Computed values

Crystal & Space group & System & experimental value & Method & Calculated band gap Eg [eV] \\
\hline
hafnium oxide (HfO2) & C2/m & (001)-oriented surface, 8.1 Å thick & bulk HfO2 (phase not stated): band gap 5.9 eV & r2SCAN & 4.92 \\